DFT results

MnCo₂Fe₃ (space group #164) (+1% (10-10) biaxial strain) was studied in PET-OMat-S (machine-learned potential), where its strain energy per atom equals 2.450 meV atom⁻¹ and its half-trace of the in-plane stress tensor (compression negative) equals 3.368 GPa.

Within PBEsol, MoW₂O₉ (space group #65) (+1.6% (001) biaxial strain) is found to have a strain energy per atom of 10.12 meV atom⁻¹ and a half-trace of the in-plane stress tensor (compression negative) of 6.936 GPa.

MnS (space group Cmc21) (-1% uniaxial strain along [001]) was studied in SevenNet-0 (machine-learned potential) (remark: doubtful), where its strain energy per atom equals 0.268 meV atom⁻¹ and its tension-positive uniaxial stress equals -0.369 GPa.

Within SevenNet-l3i5 (machine-learned potential), antiperovskite InCo₃N (-2% uniaxial deformation along [111]) is found to have a strain energy per atom of 1.378 meV atom⁻¹ and a tension-positive uniaxial stress of -1.921 GPa.